* InCs3P2 (Ibam): r2SCAN+rVV10 density 4.30 g/cm³, energy above competing phases -8 meV/atom, cohesive energy 2.55 eV/atom
* ZnCuIr3Li (P-6): DFT (PBEsol) resistivity at 300 K 23.3 μΩ cm
* wurtzite MgSe: r2SCAN+rVV10 net moment 0.00 μB per atom
* antiperovskite Mn3PtN (Pm-3m): DFT (r2SCAN) root-mean-square Fermi velocity 2.80 10⁵ m/s
* ordered SbBr1.5Cl1.5 (R3): PBE+D3 mean electron mass 0.83 electron masses
* Nb2AuLiO6 (R3): r2SCAN+rVV10 net moment 0.00 μB per atom
* Pt2Si (P-62m): r2SCAN, for the best-conducting or the mean polarisation (remark: above a zero of ε1 at 1.05 eV that is too damped to count) energy of the lowest plasmon for the best-conducting or the mean polarisation 15.88 eV
* NaTaO3 (R3c): DFT (r2SCAN) largest coupling of a longitudinal thickness vibration 10.7 %, largest longitudinal piezoelectric strain coefficient 25.1 pC/N, largest longitudinal piezoelectric stress coefficient 5.04 C/m², largest transverse coefficient e31,f of a clamped film 3.52 C/m², largest longitudinal piezoelectric voltage coefficient 26.5 mV m/N, largest harvesting figure e31,f²/ε 14.5 GPa
* Bi4Ni3Se3 (R-3m): DFT (r2SCAN) density 8.78 g/cm³, energy above competing phases 152 meV/atom, cohesive energy 3.15 eV/atom, states at Fermi level 0.31 per eV per atom
* KCl3 (C2/m): r2SCAN+rVV10 density 1.92 g/cm³, energy above competing phases 50 meV/atom, cohesive energy 2.45 eV/atom
* RhRuSi2 (P21): DFT (r2SCAN) volume 13.0 Å³ per atom
* Rb3PO4 (P213): DFT (r2SCAN) energy of formation -2.34 eV per atom
* LaOS (C2/m): r2SCAN+rVV10 density 5.42 g/cm³, cohesive energy 6.30 eV/atom
* HgPd2Te3 (P-3m1): r2SCAN+rVV10 net moment 0.00 μB per atom
* TaCuLi2O4 (C2/m), element: O: DFT (r2SCAN) mean screening shift of O 1s 1.51 eV
* TlSe-type InTlTe2: DFT (r2SCAN) electronic permittivity 10.59, lowest optical vibration at Γ 15 cm⁻¹, highest vibration at Γ, with the longitudinal shift 186 cm⁻¹
* ordered BeTe0.6Se0.4 (I-4m2): r2SCAN+rVV10 energy of formation -0.62 eV per atom
* Sb2SeI (P-3m1): rev-vdW-DF2 density 5.63 g/cm³, energy above competing phases 33 meV/atom, states at Fermi level 0.01 per eV per atom
* PdLiH (P4/mmm): DFT (r2SCAN) phonon-limited resistivity at 300 K along the best direction 8.32 μΩ cm, ratio of the highest to the lowest resistivity by direction 1.49, phonon-limited resistivity at 77 K by Ziman's formula in r2SCAN 0.76 μΩ cm, rise of the phonon-limited resistivity with temperature at 300 K in r2SCAN 0.504 % per K, Drude lifetime of the electrons at 300 K in r2SCAN 13.3 fs, plasma energy in r2SCAN 5.87 eV
* MgK4Cl6 (R-3c), temperature: 300: Boltzmann equation in r2SCAN mean lattice thermal conductivity in r2SCAN at 300 K 0.65 W/(m K), lattice thermal conductivity in its worst direction at 300 K by the Boltzmann equation in r2SCAN 0.57 W/(m K), ratio of the best direction's lattice thermal conductivity to the worst's at 300 K by the Boltzmann equation in r2SCAN 1.38, mean width of the phonons, as a share of their frequency, at 300 K by the Boltzmann equation in r2SCAN 6.3 %, share of the lattice thermal conductivity that is tunnelling between modes at 300 K by the Boltzmann equation in r2SCAN 38 %
* α-BiB3O6: DFT (r2SCAN) density 4.93 g/cm³, energy above competing phases 12 meV/atom, cohesive energy 6.09 eV/atom [experiment: density = 5.033 g/cm³ (α, single crystal)]
* Na5SiP3O12 (R32): DFT (PBEsol) static permittivity 10.6
* Cs3LuGe3O9 (Cmcm): DFT (r2SCAN) net moment 0.00 μB per atom
* ordered Sn0.2Ge0.8Te (R3m), temperature: 600, bands: hse06, doping: 19: r2SCAN's bands fitted to HSE06's (with spin-orbit coupling) band gap of the bands used, in HSE06 with spin-orbit coupling, negative for an overlap 0.44 eV